DFT results

Crystal, Functional, Remark, Calculated gap with tail states [eV]
a-Si₁₇.₉La₁₃.₅Al₅.₁O₆₃.₆, HSE, a learned potential made the glass, 5.72
a-Al₁₉.₁Si₈.₈La₅.₇Y₄.₆O₆₁.₈, HSE, a learned potential made the glass, 5.51